r2SCAN meta-GGA predicts that Hg substituting for Al (site 3 of 4) in Ga4Al4N7As in Cm (12.5% Hg) has a N(E) within ~0.4 eV of E_F of 0.027 states/eV per atom.

DFT (PBEsol) gives Zn5Rh6B in Immm, no. 71 a N(E) within ~0.4 eV of E_F of 0.710 states/eV per atom.

rev-vdW-DF2 predicts that Hf substituting for Zr (site 1 of 3) in Zr6NbC7 in R-3m (1 in 18) has a N(E) within ~0.4 eV of E_F of 0.216 states/eV per atom.

HSE06 hybrid DFT gives Au2YMg in P4/mmm, no. 123 a N(E) within ~0.4 eV of E_F of 0.392 states/eV per atom.

DFT (PBEsol) gives a neutral Ga vacancy in BaSrPd2Ga2 in P-3m1 (24-atom cell) a N(E) within ~0.4 eV of E_F of 0.641 states/eV per atom.

HISS predicts that Ni3AuBi8 in R-3 has a N(E) within ~0.4 eV of E_F of 0.361 states/eV per atom.

r2SCAN meta-GGA predicts that In2SiO in Fdd2, no. 43 (remark: doubtful: the average over energy may be far from the value at the Fermi level itself, and can even change the other way) has a N(E) within ~0.4 eV of E_F of 0.125 states/eV per atom.

HISS predicts that Al3FeLa3Si2 in P31m, no. 157 has a N(E) within ~0.4 eV of E_F of 0.334 states/eV per atom.

HSE06 hybrid DFT predicts that Ti_{Pd}⁰ (12-fold site) in Pd5TiSi in P4/mmm, no. 123 (supercell of 28 atoms) has a N(E) within ~0.4 eV of E_F of 0.318 states/eV per atom.

BEEF-vdW gives Sn2Cu3Pd4 in C2/m, no. 12 a N(E) within ~0.4 eV of E_F of 0.334 states/eV per atom.

HSE06 hybrid DFT gives Zr_{Y} in Ir4YSr in F-43m, no. 216 (1 in every 4 substituted) a N(E) within ~0.4 eV of E_F of 0.533 states/eV per atom.

r2SCAN meta-GGA predicts that B_{i}⁰ in InZnSc6 in P4/mmm, no. 123 (supercell of 32 atoms) (remark: doubtful: the cell, or its vacuum, may be too small for this result) has a N(E) within ~0.4 eV of E_F of 1.088 states/eV per atom.